* 4H-silicon carbide, (Mg_{Si} + Ga_{Si}) complex, 4H, q = 0, Cs symmetry: HSE06 at r²SCAN's lattice ⟨d(Mg–C)⟩ over 4 C neighbors of the defect Mg 2.120 Å